| Crystal | Symmetry | Case | Method | WF [eV] |
|---|---|---|---|---|
| MoIr5 | Cmmm | (010) surface | DFT (r2SCAN) | 5.12 |
| IrAl3(11-20) surface | P63/mmc, No. 194 | - | DFT (r2SCAN) | 4.64 |
| LaRhBi2(101) surface | P4/nmm, No. 129 | - | r2SCAN+rVV10 | 4.10 |
| Th2Tl(112) surface | I4/mcm, No. 140 | - | DFT-PBEsol | 3.55 |
| Cu15ZnAl4(115) surface | P4/mmm, No. 123 | - | DFT (r2SCAN) | 4.87 |
| Fe4CoSiB2 | I4/mcm | (112) surface | DFT (r2SCAN) | 4.25 |
| Y5Si4(100) surface | P21/c, No. 14 | - | DFT (r2SCAN) | 4.53 |
| HgPb26(331) surface | Fm-3m, No. 225 | - | DFT (r2SCAN) | 3.81 |